* Rh₃AgZn₄ intermetallic (P4/mmm): r2SCAN ⟨q_Bader⟩(Rh) -0.54 e, ⟨q_Bader⟩(Ag) -0.14 e, ⟨q_Bader⟩(Zn) 0.44 e